Simulation summary

DD-PBE0 predicts that interstitial H in amorphous In-Zn-O with an In/Zn atomic ratio of 5/1 (remark: a learned potential made the glass; not checked against measurements; some of its traps are shallow in r2SCAN, and may ionise in a larger cell) has a standard deviation of the (+1/-1) charge transition level over sites of 0.22 eV and a standard deviation over sites of the transition level ε(+1/-1), including any exothermic hop at each charge of 0.20 eV. rev-vdW-DF2 with HSE06 band edges predicts that a B atom occupying an O lattice site in rhombohedral BaTiO3 [R3m] (using elemental reference phases for the atomic chemical potentials) (remark: an unsure finite-size correction; not checked against measurements) has an E_form (EF at midgap) of 1.14 eV and a defect charge state q (EF at midgap) of 5 e. r²SCAN gives SiGe:Ga (F-43m, N_Ga = 2.2×10²⁰ cm⁻³, 0.926% of Si sites) (chemically ordered alloy, periodic neutral impurities, r2SCAN lattice of the undoped host, spin-orbit coupling neglected) (remark: not checked against measurements) an rms hole–impurity matrix element times supercell volume at momentum transfer 0.38 Å⁻¹, 0.14 eV from the band edge of 95 eV Å³. r²SCAN gives the H interstitial at the interface of coherently strained Si0.75Ge0.25 on Si(001) (1.3 Å into the Si from interface 1, bonded to 2 Si at charge +1, bonded to 1 Si at charge -1, Fermi level at the VBM of Si0.75Ge0.25, against H2 molecules) (remark: one site in one model; not checked against measurements) a defect formation energy E_f for q = +1 of 1.30 eV, a defect formation energy E_f for q = 0 of 1.67 eV and a defect formation energy E_f for q = -1 of 1.91 eV. B3LYP-D4/C-PCM predicts that the fourth intermediate in the aqueous cleavage of the Ge-O bond of Ge(OH)2F-OSiH3 (a cluster model of SiGe's oxide) by HF (3 further explicit waters, etchant at 1 mol/L, associative path; at this point: adduct) has a length of the Ge–O bond to the leaving group of 2.070 Å. r2SCAN+rVV10 gives HfO2:Ce (Pca2₁, Ce on 6.25% of cation sites) ((001) film with εxx = εyy = -2% in the film plane, one Hf30Ce2O64 SQS supercell, all polar units switched together via the tetragonal phase) (remark: not checked against measurements) a ΔEsw (switching barrier) of 75.3 meV per formula unit, an end-point energy difference of the switching path (final minus initial) at fixed dopant arrangement of 3.4 meV per formula unit and a c-axis spontaneous polarization, half the polarization change on switching of 57.4 μC/cm2. ωB97M-V//ωB97X-D3(BJ) gives gaseous SiF2Br2 (name: dibromodifluorosilane) a Br 4p character of the orbital vacated on vertical ionization of 98 % and a r_rms of the orbital vacated on vertical ionisation of 2.2 Å. B3LYP-D4/C-PCM gives the second transition state in the aqueous cleavage of the Si-O bond of SiF2-O in the ring SiF2O(SiH2O) (a cluster model of strained SiO2) by HF2⁻ (3 further explicit waters, etchant at 1 mol/L, associative path; at this point: 2 H transfers) a length of the Si–O bond to the leaving group of 1.799 Å and an imag. freq. (abs. value) of 484 cm-1. r2SCAN+rVV10//rev-vdW-DF2 gives CH3C(CH3)CH3* → CH3C(CH2)CH3* + H* on N/Ti-terminated TiN(100) (remark: not checked against measurements) a reaction energy for separately adsorbed reactants and products of 0.62 eV. rev-vdW-DF2//r2SCAN+rVV10 gives the reaction 1/2 H2(g) → H(surface) on initially clean Ge(100)-p(2×2) with buckled dimers after adsorption of 6.3 H atoms per nm² (1.28 nm² surface cell) (remark: r2SCAN+rVV10 missed its lab check on metals) a coverage-averaged reaction energy, 0 → this coverage of -0.44 eV and an incremental reaction energy, averaged from 4.7 per nm² up to this coverage of -0.47 eV. r²SCAN gives O in an interstitial position in bcc Ta (lowest-energy structure on the migration pathway) (remark: the same calculation in PBEsol missed its lab check) a lowest principal elastic dipole moment (positive sign: defect expands the lattice) of 5.4 eV, an intermediate principal elastic dipole component (sign convention: positive = expansive) of 5.4 eV and an elastic dipole tensor, max. principal value (> 0 for expansion) of 13.3 eV. r2SCAN ΔSCF on HSE06 geometries gives an O atom (bonded to 2 Si at 1.63 to 1.67 Å with an angle of 135°; 3.5 Å from the defect's centre; 0.9 Å into the amorphous SiO2 from the Si/SiO2 interface at the channel's lower face) at a Si dangling bond (backed by three Si) (charge 0; spin moment 1 μB; 0.7 Å into the Si from the Si/SiO2 interface at the channel's lower face) in a stack of Si(001) channel with La-doped HfO2/SiO2 as gate dielectric (remark: atoms' shifts narrowly missed their lab check; one small model of the interface; the mean of any spin-split line) a ΔEB(O 1s) relative to the same atom in the defect-free system of -0.02 eV. r2SCAN + one-dimensional multiphonon theory with HSE06 coupling predicts that a P atom occupying an O lattice site in monoclinic InGaZnO4 [P2/m] (cation-ordered structure, O site coordinated by 3 In + 1 Zn, average distance 2.12 Å, total magnetic moment 0 μB for q = +7 and 1 μB for q = +6, metastable configuration for q = +6) (remark: it has rearranged away from the named sites; one charge is never the lowest (negative U); an unsure charge correction; from an extrapolated curve; near or past the s-wave limit, so it only shows fast capture; such values missed their lab check badly, and real capture can be far faster) has an electron capture cross section by direct multiphonon emission at room temperature for the defect in charge state +7 of 5.6e-11 cm². r2SCAN+rVV10 predicts that a (001) superlattice of rock-salt MgO and BeO (3 and 1 cation planes in turn, stress-free, space group P21, pseudocubic axes a ≤ b) (remark: not checked against measurements; functionals give different space groups) has an average polar displacement of Mg along a of 0.000 Å, a mean polar off-centring of magnesium along the b axis of 0.074 Å, an avg. Mg polar shift ∥ c of 0.000 Å and a P_ionic from formal oxidation states of 27.7 μC/cm2. B2GP-PLYP-D3(BJ)//ωB97X-D3(BJ) gives the gas-phase dissociative electron attachment e⁻ + BMe2(OSiMe3) → BMe2 + OSiMe3⁻ (remark: not checked against measurements) a thermochemical reaction threshold ΔE(0 K) of 3.48 eV. r2SCAN+rVV10 gives a free-standing (010) film of 6 cation layers cut from polar orthorhombic (Pca21) Hf0.5Zr0.5O2 (polar axis c, Hf and Zr in alternate planes, with 2 H2O taken up on each face per 27 Å² cell) (remark: not checked against measurements; sensitive to the arrangement of H) a magnitude of the vacuum-level step across the film of 0.00 eV and an ionization energy shift with respect to the bare film (referenced to the bulk band edge, average of both faces) of -0.71 eV.